First-principles data

*MoF5 + *Al → *MoF4 + *AlF on Mo(110); harmonic transition-state theory on optB88-vdW//rev-vdW-DF2 (remark: the same calculation in rev-vdW-DF2 missed its lab check on barriers; only an estimate, as no saddle converged); log10 of the forward rate constant in s⁻¹ at 200 °C, per site at unit coverages: 9.1; log10 of the forward rate constant in s⁻¹ at 300 °C, per site at unit coverages: 9.7; log10 of the forward rate constant in s⁻¹ at 400 °C, per site at unit coverages: 10.2; lg(k_rev/s⁻¹) at 300 °C, site-normalised, unit coverages: -2.4
H2O(a) + O(a) → 2 OH(a) step at the ruthenium (10-11) surface; harmonic transition-state theory on rev-vdW-DF2 (remark: this method missed its lab check on barriers); log10 of the forward rate constant in s⁻¹ at 200 °C, per site at unit coverages: 8.0; log10 of the forward rate constant in s⁻¹ at 300 °C, per site at unit coverages: 8.6; log10 of the forward rate constant in s⁻¹ at 400 °C, per site at unit coverages: 9.0; lg(k_rev/s⁻¹) at 300 °C, site-normalised, unit coverages: 7.5
C2H5* → CH3* + CH2* on Rh(211); harmonic transition-state theory on optB88-vdW//rev-vdW-DF2 (remark: the same calculation in rev-vdW-DF2 missed its lab check on barriers); log10 of the forward rate constant in s⁻¹ at 200 °C: 3.0; log10 of the forward rate constant in s⁻¹ at 300 °C: 4.7; log10 of the forward rate constant in s⁻¹ at 400 °C: 6.0; lg(k_rev/s⁻¹) at 300 °C, site-normalised, unit coverages: 3.5
reaction AlH(iPr-amd)* → Al(iPr-amd)* + H* on Al/Ni-terminated NiAl(110), iPr-amd: N,N'-diisopropylacetamidinate; harmonic transition-state theory on RPBE//rev-vdW-DF2; log10 of the forward rate constant in s⁻¹ at 200 °C: 12.1; log10 of the forward rate constant in s⁻¹ at 300 °C: 12.3; log10 of the forward rate constant in s⁻¹ at 400 °C: 12.4; lg(k_rev/s⁻¹) at 300 °C, site-normalised, unit coverages: 11.3
the reaction HN(CH3)2* → CH3NHCH2* + H* on W(110); harmonic transition-state theory on rev-vdW-DF2 (remark: this method missed its lab check on barriers); log10 of the forward rate constant in s⁻¹ at 200 °C: 7.5; log10 of the forward rate constant in s⁻¹ at 300 °C: 8.3; log10 of the forward rate constant in s⁻¹ at 400 °C: 8.9; lg(k_rev/s⁻¹) at 300 °C, site-normalised, unit coverages: 1.1; log10 of the reactive sticking coefficient at 300 °C: 0.0
the reaction Ir(MeCp)(cod)* + O* → Ir(cyclo[C(CH2)CHCHCHCH])(cod)* + OH* on Ir(111), cod: 1,5-cyclooctadiene; harmonic transition-state theory on RPBE//rev-vdW-DF2; log10 of the forward rate constant in s⁻¹ at 200 °C, per site at unit coverages: -1.7; log10 of the forward rate constant in s⁻¹ at 300 °C, per site at unit coverages: 0.8; log10 of the forward rate constant in s⁻¹ at 400 °C, per site at unit coverages: 2.5; lg(k_rev/s⁻¹) at 300 °C, site-normalised, unit coverages: -8.2
the reaction cyclo[CH(CH2CH3)CH2CH2CH2CH2]* → cyclo[C(CH2CH3)CH2CH2CH2CH2]* + H* on Si-terminated NiSi2(111); harmonic transition-state theory on r2SCAN+rVV10//rev-vdW-DF2 (remark: the same calculation in rev-vdW-DF2 missed its lab check on barriers); log10 of the forward rate constant in s⁻¹ at 200 °C: -2.9; log10 of the forward rate constant in s⁻¹ at 300 °C: -0.3; log10 of the forward rate constant in s⁻¹ at 400 °C: 1.5; lg(k_rev/s⁻¹) at 300 °C, site-normalised, unit coverages: -3.5; log10 of the reactive sticking coefficient at 300 °C: -12.6
surface reaction SiCl3N(CH3)2* → SiCl2N(CH3)2* + Cl* on the Si-terminated IrSi(011) surface (axes b < a < c); harmonic transition-state theory on r2SCAN+rVV10//rev-vdW-DF2 (remark: the same calculation in rev-vdW-DF2 missed its lab check on barriers); log10 of the forward rate constant in s⁻¹ at 200 °C: 8.7; log10 of the forward rate constant in s⁻¹ at 300 °C: 9.3; log10 of the forward rate constant in s⁻¹ at 400 °C: 9.8; lg(k_rev/s⁻¹) at 300 °C, site-normalised, unit coverages: -9.0; log10 of the reactive sticking coefficient at 300 °C: 0.0
scission of surface-bound CH3C into surface-bound CH3 and a carbon adatom on Co(0001); harmonic transition-state theory on optB88-vdW//rev-vdW-DF2 (remark: the same calculation in rev-vdW-DF2 missed its lab check on barriers); log10 of the forward rate constant in s⁻¹ at 200 °C: -5.2; log10 of the forward rate constant in s⁻¹ at 300 °C: -2.0; log10 of the forward rate constant in s⁻¹ at 400 °C: 0.2; lg(k_rev/s⁻¹) at 300 °C, site-normalised, unit coverages: 5.0
the reaction Al(C2H5)Br2* → AlBr2* + C2H5* on Al-terminated Al3Ta(110); harmonic transition-state theory on RPBE//rev-vdW-DF2 (remark: the saddle is mainly another motion than the bond's breaking); log10 of the forward rate constant in s⁻¹ at 200 °C: 4.7; log10 of the forward rate constant in s⁻¹ at 300 °C: 6.0; log10 of the forward rate constant in s⁻¹ at 400 °C: 6.9; lg(k_rev/s⁻¹) at 300 °C, site-normalised, unit coverages: 9.3; log10 of the reactive sticking coefficient at 300 °C: -2.0
surface reaction Mo(NH)F3(ads) → Mo(NH)F2(ads) + F(ads) on the Mo/N-terminated (001) plane of β-Mo2N; harmonic transition-state theory on rev-vdW-DF2 (remark: this method missed its lab check on barriers); log10 of the forward rate constant in s⁻¹ at 200 °C: 2.6; log10 of the forward rate constant in s⁻¹ at 300 °C: 4.6; log10 of the forward rate constant in s⁻¹ at 400 °C: 5.9; lg(k_rev/s⁻¹) at 300 °C, site-normalised, unit coverages: 7.5
reaction NH* + O* → OH* + N* on Si-terminated C49-TiSi2(021) (axes a < c < b); harmonic transition-state theory on rev-vdW-DF2 (remark: this method missed its lab check on barriers; the barrier may be too low, as DFT didn't follow the whole path); log10 of the forward rate constant in s⁻¹ at 200 °C, per site at unit coverages: 2.0; log10 of the forward rate constant in s⁻¹ at 300 °C, per site at unit coverages: 4.0; log10 of the forward rate constant in s⁻¹ at 400 °C, per site at unit coverages: 5.3; lg(k_rev/s⁻¹) at 300 °C, site-normalised, unit coverages: 6.6